Calculated properties

hexagonal rhenium diboride (#194), neutral hydrogen interstitial (H_i), Re-rich limit, 24-atom supercell by PBEsol -> formation energy 0.95 eV
matlockite-type BaFI(100) surface (#129), 13.8 Å thick layer by HSE06@PBE -> electron affinity (EA) 1.22 eV